Simulation summary

rhombohedral Mg2CdZn2O5 (space group R3m); HSE06; effective mass of electrons 0.32 m_0
cubic TiRhAs (space group F-43m); AM05; effective mass of electrons 0.60 m_0
monoclinic SrH2CaO2BrCl (space group Cm); r2SCAN; effective mass of electrons 0.40 m_0
LiBaAlBi2 (space group I-4m2); r2SCAN (remark: doubtful: the gap is so narrow that the bands may be inverted); effective mass of electrons 0.04 m_0
LiNaNb2O6 (space group Pmm2); r2SCAN (remark: doubtful); effective mass of electrons 0.50 m_0
rhombohedral Cs3Ga3Sb2AsH3 (space group R3); PBEsol; effective mass of electrons 0.07 m_0
tetragonal BaSr3Cl4I4 (space group I4mm); PBEsol (remark: doubtful); effective mass of electrons 0.52 m_0
LiAlS2O8 (space group C2/m); PBEsol; effective mass of electrons 0.59 m_0
orthorhombic Be2Cd2STe3 (space group Pmm2); EV93; effective mass of electrons 0.22 m_0
tetragonal Pb5S3Te2 (space group I-4m2); MVS (remark: doubtful); effective mass of electrons 0.75 m_0
orthorhombic BaAl2Se4 (space group Ama2); LDA; effective mass of electrons 0.23 m_0
Na2LiRhH6 (space group P-3m1); TPSS; effective mass of electrons 0.60 m_0
tetragonal Sr2SeF2 (space group I4/mmm); PBEsol+D4+SOC; effective mass of electrons 0.58 m_0
orthorhombic Cs2Na2PoTe (space group Imma); SCAN+rVV10; effective mass of electrons 0.22 m_0
rhombohedral YZnNS (space group R-3m); r2SCAN+D3(BJ); effective mass of electrons 0.25 m_0
orthorhombic Mg2Zn3Se4Te (space group Imm2); PBEsol; effective mass of electrons 0.13 m_0